When PtIr2 (001) in Cmcm, orthorhombic (9.6 Å film) is calculated with hybrid DFT (HSE06), the work function is 5.7 eV.
We ran DFT-PBEsol on the (100) surface of SrPd2InSn in P4/nmm (4.7 Å film) and found that its work function is 3.2 eV.
We ran DFT (r2SCAN) on the point defect Bi(Se) (site 1 of 2) in a sheet of Zr3S2Se4 (1 in 12) (remark: doubtful) and found that its work function is 5.5 eV.
When a (010)-oriented film of Al2GaNiPd2Hf3 (about 12 Å thick ({10-10} on the underlying hexagonal axes), with Au for the outermost Pd) is calculated with MGGAC, the work function is 4.4 eV.
When Al5CuRh4 (101) in P4/mmm, tetragonal (11.6 Å film) is calculated with hybrid DFT (HSE06), the work function is 3.8 eV.
When Al2PtCa (11-20) in R3m, rhombohedral (10.8 Å film) is calculated with DFT-PBEsol, the work function is 3.9 eV.
When AgZrHf (100) in P4/nmm, tetragonal (4.6 Å film) is calculated with HSE12, the work function is 3.3 eV.
We ran hybrid DFT (HSE06) on CuAgSb (001) in P4/nmm, tetragonal (12.6 Å film) and found that its work function is 4.6 eV.
We ran SG4 on a (100)-oriented film of ZnCu2Au (about 8 Å thick, with Pd for the outermost Au) and found that its work function is 4.5 eV.
When FeRu2Nb (110) in P4/mmm, tetragonal (11.0 Å film) is calculated with DFT-PBEsol, the work function is 4.7 eV.
When Cl substituting for Se (next to 2 Pt and 1 Ta) in a sheet of TaPtS2Se2 (12.5% Cl) is calculated with DFT (LDA) (remark: doubtful), the work function is 5.2 eV.
We ran hybrid DFT (HSE06) on a (11-20)-oriented film of In2AuNi (about 8 Å thick) and found that its work function is 4.2 eV.